Calculated properties

With r2SCAN, we obtain for orthorhombic BeTh3O7 (beryllium thorium oxide) (C222_1) an enthalpy of formation of -3.9 eV/atom.
Calculations on hexagonal intermetallic Ca3Sn5 (P-62m) with r2SCAN yield an enthalpy of formation of -0.5 eV/atom.
With PBE, we obtain for Li2Ni6B (Fm-3m) an enthalpy of formation of -0.1 eV/atom.
With r2SCAN, we obtain for monoclinic Co3Ge2 (cobalt germanide) (C2/m) an enthalpy of formation of 0.2 eV/atom.
Calculations on Sr5PdZn4 (P-1) with r2SCAN yield an enthalpy of formation of -0.3 eV/atom.
Calculations on orthorhombic PuNb2O6 (plutonium niobium oxide) (Pmc2_1) with r2SCAN yield an enthalpy of formation of -3.1 eV/atom.
Calculations on orthorhombic Rb2ZnF4 (rubidium zinc fluoride) (Pbam) with r2SCAN+rVV10 yield an enthalpy of formation of -2.8 eV/atom.
With r2SCAN+rVV10, we obtain for tetragonal intermetallic NaMg2TlBi2 (P4mm) an enthalpy of formation of -0.3 eV/atom.
With r2SCAN+rVV10, we obtain for tetragonal ordered Mg0.5Hg0.5Te (I-42d) an enthalpy of formation of -0.6 eV/atom.
Calculations on hexagonal CsHgSb (cesium mercury antimonide) (P-6m2) with HSEsol yield an enthalpy of formation of -0.5 eV/atom.
With r2SCAN, we obtain for cubic EuPtH3 (europium platinum hydride) (Pm-3m) an enthalpy of formation of -0.6 eV/atom.
With r2SCAN, we obtain for rhombohedral intermetallic Yb3YMg3Al (R-3m) an enthalpy of formation of -0.2 eV/atom.
With r2SCAN, we obtain for orthorhombic intermetallic BaRh2Zn3 (Cmcm) an enthalpy of formation of -0.4 eV/atom.
Calculations on Ca5Lu4O11 (C2/m) with r2SCAN yield an enthalpy of formation of -3.5 eV/atom.
Calculations on monoclinic BaSrP2Se6 (Pc) with r2SCAN+rVV10 yield an enthalpy of formation of -1.2 eV/atom.
Calculations on Cs5I4Br (R-3m) with r2SCAN+rVV10 yield an enthalpy of formation of -1.8 eV/atom.